Simulation summary

* SrMg8Zn4 in I4/mmm: r2SCAN resistivity times mean free path along worst axis 17.8 ×10⁻¹⁶ Ω m²
* GdBN2 in R-3c: r2SCAN shifted to the HSE06 gap onset of direct absorption at 1 per μm 3.64 eV, calculated onset above band gap 0.23 eV, onset of direct absorption at 10 per μm 4.19 eV, direct absorption at 589 nm 0.00 per μm, efficiency of an ideal solar cell 0.5 μm thick by direct absorption 0.8 %
* Cs2K3NaBr6 in C2/m: r2SCAN+rVV10 electron mass (at 9° from the normal to the ab plane) 0.38 m_e, electron mass (at 9° from a) 0.39 m_e, electron mass (along b) 0.40 m_e
* AgZnF5 in P-1: r2SCAN shifted to the HSE06 gap refractive index at long wavelengths 1.86, electronic permittivity 3.45, refractive index at 589 nm 2.11, birefringence at long wavelengths 0.578, birefringence at 589 nm 0.835, onset of direct absorption at 1 per μm 2.23 eV
* C16H16O2S in P-1: r2SCAN+rVV10 bulk over shear modulus 1.98, longitudinal sound speed 4.02 km/s, transverse sound speed 2.21 km/s, mean sound speed 2.46 km/s, Debye temperature 350 K, minimum lattice thermal conductivity 1.1 W/(m K)
* La5MgIn6 in Immm: r2SCAN elastic constant (C11) 80.9 GPa, elastic constant (C12) 47.1 GPa, elastic constant (C13) 16.8 GPa, elastic constant (C22) 67.9 GPa, elastic constant (C23) 35.0 GPa, elastic constant (C33) 91.6 GPa
* TiMoSi4 in C2/m: r2SCAN electrons per atom (filled shells, Ti 3d) 3.2, band centre from the Fermi level (filled shells, Ti 3d) -1.69 eV, electrons per atom (filled shells, Mo 4d) 5.6, band centre from the Fermi level (filled shells, Mo 4d) -2.66 eV, electrons per atom (filled shells, Si 3p) 2.7, band centre from the Fermi level (filled shells, Si 3p) -4.03 eV
* CuRhF6 in R-3: r2SCAN elastic constant (C15) 3.0 GPa
* AgCuGa2Te2Se2 in C2: r2SCAN + SOC valence split off energy 0.39 eV, valence spin splitting 9 meV, valence spin splitting coefficient α 0.63 eV Å, conduction spin splitting 3 meV, conduction spin splitting coefficient α 0.40 eV Å
* Li3SmBi2 in P-3m1: r2SCAN colour CIELAB (L*) 70, colour CIELAB (a*) 5, colour CIELAB (b*) -2, colour CIELAB (C*) 6
* Sc6Ga5Sb in Cmmm: r2SCAN electrons per atom (filled shells, Sc 3d) 1.9, band centre from the Fermi level (filled shells, Sc 3d) -1.80 eV, electrons per atom (filled shells, Ga 4s) 1.2, band centre from the Fermi level (filled shells, Ga 4s) -6.53 eV, electrons per atom (filled shells, Ga 4p) 2.4, band centre from the Fermi level (filled shells, Ga 4p) -2.68 eV
* CuPdP2O7 in C2: r2SCAN+U mean Bader basin volume (Cu) 10.4 Å³, mean Bader basin volume (Pd) 17.4 Å³, mean Bader basin volume (P) 2.8 Å³, mean Bader basin volume (O) 14.0 Å³
* C15H17N3O2S in P-1: r2SCAN + SOC r2SCAN gap with the coupling 1.43 eV
* MgTa4Ru5 in P4/mmm: r2SCAN reflectance (450 nm) 54 %, reflectance (550 nm) 53 %, reflectance (633 nm) 48 %, reflectance (650 nm) 48 %
* SrMg5Ir2 in Immm: r2SCAN (remark: metallic, and in good metals electrons carry most of the heat) bulk over shear modulus 1.79, longitudinal sound speed 4.11 km/s, transverse sound speed 2.32 km/s, mean sound speed 2.58 km/s, Debye temperature 274 K, minimum lattice thermal conductivity 0.62 W/(m K)
* V4Co2C in Fd-3m: r2SCAN volume 11.4 Å³ per atom
* NpPt6B2 in P6/mmm: r2SCAN mean Bader basin volume (Np) 20.2 Å³, mean Bader basin volume (Pt) 19.6 Å³, mean Bader basin volume (B) 5.8 Å³
* MnPdRhS4 in Imma: r2SCAN resistivity times mean free path along worst axis 29.4 ×10⁻¹⁶ Ω m², spin polarisation of current 39 %
* CaYAu3 in Cmcm: r2SCAN absorption of a small sphere in water (400 to 700 nm) 31 μm²/μm³, absorption of a small sphere in water (700 to 1350 nm) 6.1 μm²/μm³
* Sc8C3O in R-3m: r2SCAN absorption of a small sphere in water (400 to 700 nm) 21 μm²/μm³, absorption of a small sphere in water (700 to 1350 nm) 8.0 μm²/μm³
* AgMnCr4S8 in F-43m: HSE06 calculated band gap 0.00 eV
* TlCoPuS3 in P21/m: r2SCAN electrons per atom (filled shells, Tl 6s) 1.9, band centre from the valence band top (filled shells, Tl 6s) -4.93 eV, electrons per atom (filled shells, Tl 6p) 0.8, electrons per atom (filled shells, Co 3d) 7.6, band centre from the valence band top (filled shells, Co 3d) -2.51 eV, electrons per atom (filled shells, Pu 6d) 2.2
* Ti2RuGa3 in P63/mmc: r2SCAN states at the Fermi level 0.49 per eV per atom
* In(SeO3)(OH) in P-1: r2SCAN elastic constant (C44) 17.4 GPa, elastic constant (C55) 24.8 GPa, elastic constant (C66) 28.3 GPa, elastic constant (C14) -3.1 GPa, elastic constant (C15) -3.7 GPa, elastic constant (C16) 1.4 GPa
* Sc5RhGa4 in P4/mmm: r2SCAN interband ε2 (0.5 eV) 22, interband ε2 (0.75 eV) 23, interband ε2 (1 eV) 30, interband ε2 (1.25 eV) 44, interband ε2 (1.5 eV) 36, interband ε2 (2 eV) 23
* Ra3PbS4 in Pmmm: r2SCAN+rVV10 hole mass (along b) 0.48 m_e, hole mass (along c) 0.97 m_e, hole mass (along a) 1.4 m_e
* ordered Cu3In0.2Al0.8 in P4/mmm: r2SCAN formation energy -0.14 eV per atom
* Mg5Rh2 in Ibam: r2SCAN reflectance (450 nm) 55 %, reflectance (550 nm) 67 %, reflectance (633 nm) 68 %, reflectance (650 nm) 68 %
* YNi4In6 in I-42m: r2SCAN mean Bader basin volume (Y) 17.0 Å³, mean Bader basin volume (Ni) 15.1 Å³, mean Bader basin volume (In) 22.0 Å³
* Ca2Ag2Si in Immm: r2SCAN colour CIELAB (L*) 82, colour CIELAB (a*) -1, colour CIELAB (b*) 5, colour CIELAB (C*) 5
* Ca2Cu4GaGe3 in P-4m2: r2SCAN volume 17.1 Å³ per atom
* ZrCoRhGa in F-43m: r2SCAN shear modulus 69.1 GPa, Young's modulus 183 GPa, Poisson ratio 0.33, density 9.01 g/cm³, hydrostatic bulk modulus 175 GPa, universal anisotropy index 0.28